Computed values

monoclinic LaYO4 (010) surface (Cm, monoclinic), d_slab = 5.9 Å by EV93 => ionization potential 3.22 eV